Computed values

r2SCAN ΔSCF on HSE06 geometries run on Al2O3-covered GaN(0001), Al atom (bonded to 4 O at 1.73 to 1.82 Å; 3.2 Å from the defect's centre; 1.6 Å into the amorphous Al2O3 from the interface at the Ga face (0001) of GaN) at an O vacancy with added H (charge +3; 2.7 Å into the amorphous Al2O3 from the interface at the Ga face (0001) of GaN) in a stack (remark: atoms' shifts narrowly missed their lab check; one small model of the interface; the glass has partly ordered; includes a wider rearrangement of the stack; atoms move off their sites; the passivant doesn't stay bonded at the defect; the frozen core made Al's shifts 12% off in test molecules) finished: ΔBE(Al 2p) vs. the interior mean of defect-free amorphous Al2O3 = 0.45 eV
LAK ΔSCF on r2SCAN geometries run on amorphous Al2O3 between Mo(110) electrodes with 6.2 more O per nm², added Al atom (bonded to 3 O at 1.84 to 1.90 Å and 1 Mo at 2.75 Å; 1.0 Å outside the electrode's outer plane) at Al on Mo's site (1.0 Å outside the electrode's outer plane) in a stack (remark: atoms' shifts narrowly missed their lab check; one small model of the interface; the stack has a lower, rebuilt form; the shift's zero is unsure by a few tenths of an eV; the frozen core made Al's shifts 12% off in test molecules) finished: ΔEB(Al 2p) relative to the mean EB 3 to 5.5 Å from the metal in amorphous Al2O3 without the defect = -1.59 eV
HSE06 ΔSCF run on all-amorphous Al2O3-on-InGaZn4O7 stack, Al atom (bonded to 4 O at 1.70 to 1.80 Å; 2.7 Å from the defect's centre; 1.4 Å into the amorphous InGaZn4O7 from the interface) at an O vacancy with added N (charge +2; spin moment 1 μB; 0.6 Å into the amorphous InGaZn4O7 from the interface) in a stack (remark: atoms' shifts narrowly missed their lab check; one small model of the interface; the mean of any spin-split line; includes a wider rearrangement of the stack; the frozen core made Al's shifts 12% off in test molecules) finished: ΔBE (Al 2p, same atom, with defect minus without) = 0.48 eV
PBEsol ΔSCF on HSE06 geometries run on amorphous ZrO2 on amorphous Al2O3, Al atom (bonded to 1 H at 1.64 Å and 4 O at 1.82 to 1.92 Å; bonded to the added H; 2.5 Å into the amorphous Al2O3 from the interface) at interstitial H (charge -1; 3.1 Å into the amorphous Al2O3 from the interface) in a stack (remark: atoms' shifts narrowly missed their lab check; one small model of the interface; includes a wider rearrangement of the stack; the frozen core made Al's shifts 12% off in test molecules) finished: ΔBE (Al 2p, same atom, with defect minus without) = -0.92 eV, initial-state term of ΔEB(Al 2p) relative to the same atom in the defect-free model = -0.72 eV, core-hole screening contribution to the Al 2p shift with respect to the same atom in the absence of the defect = -0.20 eV
HSE06 ΔSCF on r2SCAN geometries run on wurtzite aluminum nitride (space group P6_3mc), Sc_Al–V_N, charge +3, atom: Al with 4 N at 1.82 to 2.14 Å and 3 Al at 2.61 to 2.62 Å, 2.7 Å from the defect (remark: such values missed their lab check, which had only other elements) finished: binding-energy shift of the Al 2p photoemission peak from its position in the defect-free material = 1.78 eV
PBEsol ΔSCF on r2SCAN geometries run on corundum (alumina), La_Al–O_i, charge -2, atom: Al with 6 O at 1.77 to 2.31 Å, 3.9 Å from the defect (remark: such values missed their lab check, which had only other elements) finished: binding-energy shift of the Al 2p photoemission peak from its position in the defect-free material = -0.68 eV
r2SCAN ΔSCF on HSE06 geometries run on Al2O3/As-terminated In0.5Ga0.5As(001), Al atom (bonded to 2 O at 1.78 to 1.82 Å, 1 F at 1.88 Å and 1 As at 2.45 Å; bonded to the added F; 1.1 Å into the amorphous Al2O3 from the interface) at an O vacancy with added F (charge +1; 0.9 Å into the amorphous Al2O3 from the interface) in a stack (remark: atoms' shifts narrowly missed their lab check; one small model of the interface; the alloy is an ordered stand-in; the frozen core made Al's shifts 12% off in test molecules) finished: ΔBE(Al 2p) vs. the interior mean of defect-free amorphous Al2O3 = 0.29 eV
PBEsol ΔSCF on r2SCAN geometries run on zinc-blende ZnS, Al_Zn–V_Zn, charge -1, atom: Al with 4 S at 2.21 to 2.30 Å, part of the defect (remark: such values missed their lab check, which had only other elements) finished: ΔEB(Al 2p) relative to Al_Zn (q = +1) = -0.88 eV
HSE06 ΔSCF run on all-amorphous Al2O3-on-InGa3Zn2O8 stack, Al atom (bonded to 4 O at 1.81 to 1.93 Å and 1 N at 1.84 Å; bonded to the added N; 3.4 Å into the amorphous Al2O3 from the interface) at an O vacancy with added N (charge 0; spin moment 1 μB; 5.2 Å into the amorphous Al2O3 from the interface) in a stack (remark: atoms' shifts narrowly missed their lab check; one small model of the interface; the mean of any spin-split line; includes a wider rearrangement of the stack; the frozen core made Al's shifts 12% off in test molecules) finished: ΔBE (Al 2p, same atom, with defect minus without) = -0.82 eV
r2SCAN ΔSCF run on TiN(001)–amorphous Al2O3–TiN(001) junction, Al atom (bonded to 3 O at 1.84 to 1.87 Å; 1.6 Å from the defect's centre; 3.6 Å into the amorphous Al2O3 from the electrode's outer plane) at an O vacancy (2.2 Å into the amorphous Al2O3 from the electrode's outer plane) in a stack (remark: atoms' shifts narrowly missed their lab check; one small model of the interface; the stack has a lower, rebuilt form; the shift's zero is unsure by a few tenths of an eV; the frozen core made Al's shifts 12% off in test molecules) finished: ΔEB(Al 2p) relative to the mean EB 3 to 5.5 Å from the metal in amorphous Al2O3 without the defect = -0.81 eV
HSE06 ΔSCF on r2SCAN geometries run on 4H-silicon carbide, Al_Si–B_C, 4H polytype, charge 0, on the C site with 4 Si at 1.89 Å and the Si site with 4 C at 1.89 to 1.90 Å, atom: Al with 3 C at 1.94 Å and 1 B at 2.30 Å, part of the defect (remark: such values missed their lab check, which had only other elements) finished: ΔEB(Al 2p) relative to Al_Si (q = -1) = 1.23 eV
r2SCAN ΔSCF run on C-type yttrium oxide, Al_Y–F_O, charge +1, on the Y site with 6 O at 2.25 to 2.33 Å, atom: Al with 4 O at 1.82 to 1.88 Å, part of the defect (remark: such values missed their lab check, which had only other elements) finished: ΔEB(Al 2p) relative to Al_Y (q = 0) = 0.18 eV, initial-state Al 2p binding-energy shift with respect to the Al_Y defect with charge 0 = 0.16 eV, final-state component of the Al 2p CLS (vs. Al_Y with q = 0) = 0.02 eV
r2SCAN ΔSCF run on HZO (space group Pc), Al_Hf–La_Zr, polar orthorhombic phase, Hf and Zr in alternate (001) planes, charge -2, atom: Al with 5 O at 1.82 to 2.01 Å, part of the defect (remark: such values missed their lab check, which had only other elements) finished: ΔEB(Al 2p) relative to Al_Hf (q = -1) = -0.25 eV, initial-state Al 2p binding-energy shift with respect to the Al_Hf defect with charge -1 = -0.27 eV, final-state component of the Al 2p CLS (vs. Al_Hf with q = -1) = 0.02 eV
r2SCAN ΔSCF run on hexagonal lanthanum oxide (space group P-3m1), Al_La–H_i, charge +1, atom: Al with 4 O at 1.79 to 1.80 Å, part of the defect (remark: such values missed their lab check, which had only other elements) finished: ΔEB(Al 2p) relative to Al_La (q = 0) = 0.01 eV, initial-state Al 2p binding-energy shift with respect to the Al_La defect with charge 0 = 0.01 eV, final-state component of the Al 2p CLS (vs. Al_La with q = 0) = 0.00 eV
PBEsol ΔSCF on HSE06 geometries run on amorphous Al2O3 on amorphous In3GaZn2O8, Al atom (bonded to 4 O at 1.74 to 1.84 Å; 2.1 Å from the defect's centre; 5.0 Å into the amorphous Al2O3 from the interface) at an O vacancy (charge 0; 5.2 Å into the amorphous Al2O3 from the interface) in a stack (remark: atoms' shifts narrowly missed their lab check; one small model of the interface; the frozen core made Al's shifts 12% off in test molecules) finished: ΔBE(Al 2p) vs. the interior mean of defect-free amorphous Al2O3 = -0.33 eV, initial-state term of the Al 2p XPS chemical shift, measured from the mean peak position within the amorphous Al2O3 layer of the model without the defect = -0.09 eV, core-hole screening part of the aluminum 2p XPS peak shift from the mean position inside the defect-free amorphous Al2O3 layer = -0.24 eV